{"formula": "MgF2(110)", "case": "ligand transfer F* + AlCl3 → Cl* + AlFCl2, which hands Cl to a top Mg atom (originally bonded to 5 F), 1.58 nm² cell", "xc": "r2SCAN+rVV10", "remark": "this method missed its lab check on barriers; no saddle was found; the ligand ends on another atom", "reaction barrier with respect to the adsorbed reactant [eV]": 2.58}
{"formula": "α-cristobalite SiO2(101) with 4.9 single silanols per nm²", "case": "reaction O-Sb(NMe2)2* + H2O → O-Sb(NMe2)(OH)* + HNMe2 (co-reactant's ligand exchange; following O-H* + Sb(NMe2)3 → O-Sb(NMe2)2* + HNMe2; the grafted Sb is bonded to one O of the surface), 1.63 nm² cell", "xc": "RPBE//r2SCAN+rVV10", "remark": "r2SCAN+rVV10 missed its lab check on barriers; a higher saddle may lie on the way; the saddle covers only a later part of the step", "activation energy with respect to the adsorbed reactant [eV]": 0.68, "energy of the transition state above the separated reactants [eV]": 0.41}
{"formula": "adsorbate-free amorphous Al2O3", "case": "etch step *AlCl + HCl(g) → *AlCl-Cl + H (on 1 Cl) (HCl splitting its H-Cl bond; once the site has reacted with 1 HCl), initial-state d(Al–O) = 1.71, 1.79, 1.82 Å, d(Al–Cl) = 2.11 Å, 1.11 nm² surface cell", "xc": "rev-vdW-DF2//r2SCAN+rVV10", "remark": "not checked against measurements; a lower path may exist; one patch of a glass that a learned potential made", "reaction barrier measured from the adsorbed initial state [eV]": 0.88, "ΔETS vs. isolated reactants [eV]": 0.31}
{"formula": "InF3(01-12)", "case": "ligand transfer F* + HI → I* + HF, which hands I to a top In atom (originally bonded to 6 F), 1.17 nm² cell", "xc": "ωB97M-V//r2SCAN+rVV10", "remark": "r2SCAN+rVV10 missed its lab check on barriers", "reaction barrier with respect to the adsorbed reactant [eV]": 0.27, "ΔETS (relative to the separated reactants) [eV]": -0.11, "energy barrier of the back reaction from the adsorbed products [eV]": 0.93}
{"formula": "(2×1)-reconstructed Ge(100) surface with each dimer atom capped by a single H", "case": "etch step (*Ge)2(*GeH)Ge• + CHF3(g) → (*Ge)2(*GeH)GeF + CHF2(g) (the dangling bond taking F from CHF3), periodic slab with a lateral area of 1.28 nm²", "xc": "RPBE//r2SCAN+rVV10", "remark": "r2SCAN+rVV10 missed its lab check on barriers; semilocal DFT tends to lower or remove radicals' barriers", "reaction barrier measured from the adsorbed initial state [eV]": 1.15, "ΔETS vs. isolated reactants [eV]": 1.30, "energy barrier for the back reaction from the adsorbed product complex [eV]": 0.53, "overall energy barrier (largest increase from any state to a subsequent one, including desorption) [eV]": 1.30}
{"formula": "amorphous Y2O3 network", "case": "reaction Y-O + NH3 → Y-NH2 + H-O of one molecule with one Y-O bond, low-product bond of 2.33 Å, the attacked Y in 7-fold O coordination, the leaving O in 4-fold Y coordination at 103°, 132° and 139° to the bond", "xc": "rev-vdW-DF2 on r2SCAN+rVV10 geometries", "remark": "barely checked against measurements; a learned potential made the glass; other bonds change too; probably about 0.2 eV too low, to judge by coupled cluster on molecules; the search is unsure in glasses with a metal", "activation energy Ea from the lowest-energy pre-reaction state at the bond [eV]": 0.29}
{"formula": "adsorbate-free AlAs(110)", "case": "reaction Te (adatom) + As (top layer) → Te (top layer) + As (adatom) (an adatom's exchange into the top layer), 1.36 nm² slab cell", "xc": "ωB97M-V//r2SCAN+rVV10", "remark": "not checked against measurements", "activation energy barrier (Ea) [eV]": 0.70, "reverse activation energy [eV]": 0.50}
{"formula": "adsorbate-free GaAs(110)", "case": "reaction CBr4(g) → CBr3* + Br* (dissociative adsorption; CBr3 goes to the As atom and Br to the Ga atom) at two top atoms that face each other across a trough (bare Ga and bare As), 1.35 nm² slab cell", "xc": "rev-vdW-DF2//r2SCAN+rVV10", "remark": "r2SCAN+rVV10 missed its lab check on barriers; a spin crossing wasn't calculated", "energy barrier from a local minimum to a saddle point, largest along the path [eV]": 0.34, "energy of the transition state above the separated reactants [eV]": -0.20, "back-reaction barrier (largest minimum-to-saddle climb) [eV]": 1.27, "max(Ej − Ei) over all states i and later states j of the reaction path [eV]": 0.34}
{"formula": "amorphous Ga2O3 network", "case": "reaction Ga-O + NH3 → Ga-NH2 + H-O of one molecule with one Ga-O bond, at a typical 2.01 Å bond making Ga–O–Ga angles of 112° and 136°, target Ga bonded to 6 O, leaving O to 3 Ga", "xc": "r2SCAN+rVV10", "remark": "barely checked against measurements; a learned potential made the glass; other bonds change too; probably about 0.2 eV too low, to judge by coupled cluster on molecules; the search is unsure in glasses with a metal; a higher saddle may lie on the way", "activation energy Ea from the lowest-energy pre-reaction state at the bond [eV]": 0.96}
{"formula": "NH2/NH-terminated β-Si3N4(0001) (6.0 and 6.0 nm⁻², respectively)", "case": "etch step (*N)2(*NH)SiF + HF(g) + H2O(g) → (*N)(*NH)SiF2 + *NH + H2O(g) (HF breaking the Si-N back bond (to *N), with H2O as the proton's relay), lateral cell area of 1.50 nm²", "xc": "ωB97M-V//r2SCAN+rVV10 with a CCSD(T) cluster correction", "remark": "r2SCAN+rVV10 missed its lab check on barriers; a barrierless path may exist; a higher saddle may lie on the way; the saddle covers only a later part of the step", "reaction barrier with respect to the adsorbed reactant [eV]": 1.33, "ΔETS (relative to the separated reactants) [eV]": 0.15}
{"formula": "bare TiO2 anatase (101)", "case": "reaction AlMe3 → AlMe2* + Me* (dissociative adsorption), periodic cell with a 1.16 nm² cross section", "xc": "rev-vdW-DF2//r2SCAN+rVV10", "remark": "r2SCAN+rVV10 missed its lab check on barriers", "ΔE‡ relative to the adsorbed reactants [eV]": 0.34, "ΔETS (vs. separated reactants) [eV]": -1.08, "reverse activation energy [eV]": 0.49}
{"formula": "otherwise H-covered InN(0001)", "case": "reaction H2O(g) + C2H5* → OH* + C2H6(g) (exchange with a surface group; the molecule's H atom bonds to the surface group's C atom, and the rest of the molecule stays on the surface) at a surface In atom, H on three top atoms in four, a neighbouring In bears H, 1.30 nm² cell", "xc": "rev-vdW-DF2//r2SCAN+rVV10", "remark": "not checked against measurements", "activation energy with respect to the adsorbed reactant [eV]": 0.83, "energy of the transition state above the separated reactants [eV]": -0.12, "reverse barrier height with respect to the products in their adsorbed state [eV]": 0.91}
{"formula": "amorphous GeSe", "case": "reaction Ge-Ge + NH3 → Ge-NH2 + H-Ge of one molecule with one Ge-Ge bond, mean over 3 typical bonds", "xc": "PBE0-D3(BJ) on r2SCAN+rVV10 geometries", "remark": "barely checked against measurements; a learned potential made the glass; probably about 0.2 eV too low, to judge by coupled cluster on molecules; many such bonds gave no path; at some sites the attacked bond doesn't fully break; at some sites it includes the molecule's move from another atom, where it may react more easily", "activation energy Ea from the lowest-energy pre-reaction state at the bond [eV]": 2.11}
{"formula": "otherwise H-covered diamond(001)-2×1", "case": "reaction H(g) + Cl* → HCl(g) (abstraction by a radical) at a surface C atom, a neighbouring C bears H, 1.01 nm² cell", "xc": "RPBE//r2SCAN+rVV10", "remark": "r2SCAN+rVV10 missed its lab check on barriers", "activation energy with respect to the adsorbed reactant [eV]": 0.06, "energy of the transition state above the separated reactants [eV]": 0.14, "reverse barrier height with respect to the products in their adsorbed state [eV]": 1.16, "overall energy barrier including desorption (largest rise from any state to a later one) [eV]": 0.14}
{"formula": "MoS2 monolayer in which one upper S atom in 16 is vacant", "case": "etch step O2(g) → O (on 1 Mo and 1 S) + O (on 3 Mo) (O2 breaking its O-O bond), periodic slab with a lateral area of 1.40 nm²", "xc": "RPBE//r2SCAN+rVV10", "remark": "not checked against measurements; a lower path may exist; a spin crossing wasn't calculated", "reaction barrier measured from the adsorbed initial state [eV]": 0.89, "ΔETS vs. isolated reactants [eV]": -0.21, "reverse activation energy [eV]": 2.53}
{"formula": "amorphous HfSiO4 network", "case": "reaction Si-O + H2S → Si-SH + H-O of one molecule with one Si-O bond, one site chosen for a low-lying TS, bond length 1.63 Å, attacked Si neighbors: 4 O, leaving O neighbors: 1 Si + 1 Hf, Si–O–Hf angle: 121°", "xc": "r2SCAN+rVV10", "remark": "barely checked against measurements; a learned potential made the glass; other bonds change too; probably about 0.2 eV too low, to judge by coupled cluster on molecules; the search is unsure in glasses with a metal; the highest of 2 saddles; includes the molecule's move from another atom, where it may react more easily", "activation energy Ea from the lowest-energy pre-reaction state at the bond [eV]": 1.58}
{"formula": "LiF(100) slab", "case": "ligand transfer F* + CF3COOH → CF3COO* + HF, which hands CF3COO to a top Li atom (originally bonded to 5 F), lateral cell area of 1.18 nm²", "xc": "HSE06-D3(BJ)//r2SCAN+rVV10", "remark": "r2SCAN+rVV10 missed its lab check on barriers; a lower path may exist; no saddle was found; the barrier may be largely the molecule's release from another site; the ligand ends on another atom", "reaction barrier with respect to the adsorbed reactant [eV]": 0.92}
{"formula": "(11-20) surface of α-AlF3", "case": "ligand transfer F* + SiHCl(CH3)2 → Cl* + SiHF(CH3)2, which hands Cl to a top Al atom (originally bonded to 5 F), lateral cell area of 1.39 nm²", "xc": "r2SCAN+rVV10", "remark": "this method missed its lab check on barriers; a lower path may exist", "reaction barrier with respect to the adsorbed reactant [eV]": 0.78, "ΔETS (relative to the separated reactants) [eV]": -0.27, "energy barrier of the back reaction from the adsorbed products [eV]": 0.46}
{"formula": "amorphous InGaZnO4 network", "case": "reaction Ga-O + NH3 → Ga-NH2 + H-O of one molecule with one Ga-O bond, reaction at Ga in 4-fold O coordination, cleaving a representative 1.84 Å bond to O that is linked to 2 Ga and 1 Zn at 111° and 113° to the cleaved bond", "xc": "PBE0-D3(BJ) on r2SCAN+rVV10 geometries", "remark": "barely checked against measurements; a learned potential made the glass; other bonds change too; probably about 0.2 eV too low, to judge by coupled cluster on molecules; the search is unsure in glasses with a metal; includes the molecule's move from another atom, where it may react more easily; the attacked bond doesn't fully break", "activation energy Ea from the lowest-energy pre-reaction state at the bond [eV]": 1.51}
{"formula": "hydroxylated hexagonal La2O3(0001) at a coverage of 10.0 OH per nm²", "case": "reaction O-H* + LaCp3 → O-La(C5H5)2* + CpH (first ligand exchange), 1.20 nm² slab cell", "xc": "ωB97M-V//r2SCAN+rVV10", "remark": "r2SCAN+rVV10 missed its lab check on barriers; a barrierless path may exist; a higher saddle may lie on the way", "activation energy with respect to the adsorbed reactant [eV]": 0.96, "energy of the transition state above the separated reactants [eV]": -1.21, "reverse barrier height with respect to the products in their adsorbed state [eV]": 0.36, "overall energy barrier including desorption (largest rise from any state to a later one) [eV]": 1.31}
{"formula": "Si(111) capped by a monolayer of F, one on each topmost Si", "case": "etch step (*Si)2SiF2 + Cl(g) → (*Si)SiClF2 + *Si• (Cl• breaking the Si-Si back bond; once the site has reacted with 1 F2), lateral cell area of 1.15 nm²", "xc": "r2SCAN+rVV10", "remark": "this method missed its lab check on barriers; an adsorbed atom starts beneath the surface; no saddle was found; semilocal DFT tends to lower or remove radicals' barriers", "activation barrier relative to the initial state [eV]": 0.00}
{"formula": "Si0.5Ge0.5(100)-(2×1), with one Cl on each dimer atom", "case": "etch step Cl2(g) → Cl (held as an anion, near the surface but with no covalent bond to it) + Cl (on the site's own Ge and its neighbour Si), with the surface's Ge-Si (the named bond) parted (the first reaction of Cl2 near the Ge-Si dimer bond of (*Si)2(*SiCl)GeCl), near the site: one Si atom starts bonded to Cl at 2.04, Ge at 2.38, Ge at 2.39, Ge at 2.46 Å, 1.22 nm² cell", "xc": "rev-vdW-DF2//r2SCAN+rVV10", "remark": "r2SCAN+rVV10 missed its lab check on barriers; another bond may react more easily; one random arrangement of the alloy", "reaction barrier with respect to the adsorbed reactant [eV]": 0.45, "ΔETS (relative to the separated reactants) [eV]": 0.26, "reverse activation energy [eV]": 0.51, "largest cumulative energy rise between any state and a later one on the reaction pathway [eV]": 0.45}
{"formula": "(0001) surface of GaN, hydrogen-terminated away from the reaction site", "case": "reaction Zn(C2H5)2(g) + NH2* → NH(ZnC2H5)* + C2H6(g) (exchange with a surface group; the two bonds swap partners) at a surface Ga atom, H coverage of 3/4 monolayer, adjacent Ga-H group, surface supercell of 1.05 nm²", "xc": "ωB97M-V//r2SCAN+rVV10", "remark": "not checked against measurements; a barrierless path may exist; a higher saddle may lie on the way; the saddle covers only a later part of the step; the surface rearranged as it relaxed", "activation barrier from the start of the path [eV]": 1.80, "energy of the transition state above the separated reactants [eV]": -0.67, "overall energy barrier including desorption (largest rise from any state to a later one) [eV]": 1.80}
{"formula": "amorphous SiOₓ with x = 1.75 (modelled as Si40O70)", "case": "reaction Si-Si + H2 → Si-H + H-Si of one molecule with one Si-Si bond, at the bond with the lowest transition state found", "xc": "r2SCAN+rVV10", "remark": "barely checked against measurements; the glass is a bond-switching model; probably about 0.2 eV too low, to judge by coupled cluster on molecules", "activation energy Ea from the lowest-energy pre-reaction state at the bond [eV]": 2.36}
{"formula": "amorphous Nb2O5 network", "case": "reaction Nb-O + HF → Nb-F + H-O of one molecule with one Nb-O bond, at a typical 1.9 Å bond making Nb–O–Nb angles of 106° and 131°, target Nb bonded to 6 O, leaving O to 3 Nb", "xc": "rev-vdW-DF2 on r2SCAN+rVV10 geometries", "remark": "barely checked against measurements; a learned potential made the glass; other bonds change too; probably about 0.2 eV too low, to judge by coupled cluster on molecules; the search is unsure in glasses with a metal; includes the molecule's move from another atom, where it may react more easily; the attacked bond doesn't fully break", "activation energy Ea from the lowest-energy pre-reaction state at the bond [eV]": 0.58}
{"formula": "clean GaP(110)", "case": "reaction Mg(C5H5)2(g) → MgC5H5* + C5H5* (dissociative adsorption; MgC5H5 goes to the Ga atom and C5H5 to the P atom) at two top atoms that face each other across a trough (bare Ga and bare P), 1.25 nm² cell", "xc": "r2SCAN+rVV10", "remark": "this method missed its lab check on barriers; the saddle covers only part of the step", "activation energy with respect to the adsorbed reactant [eV]": 1.01, "energy of the transition state above the separated reactants [eV]": -0.05, "reverse barrier (from the adsorbed state) [eV]": 0.26, "max(Ej − Ei) over all states i and later states j of the reaction path [eV]": 1.01}
{"formula": "bare RuO2(110)", "case": "etch step *OH + *OH → *O + H2O(g) (H2O forming from OH and a neighbouring OH; once the site has reacted with 2 HBr), 1.18 nm² cell", "xc": "rev-vdW-DF2//r2SCAN+rVV10", "remark": "not checked against measurements; its electronic state is in doubt; r2SCAN+rVV10's magnetism here may be an artefact; the initial surface may have a lower form", "forward activation energy [eV]": 2.04, "energy barrier of the back reaction from the adsorbed products [eV]": 1.13}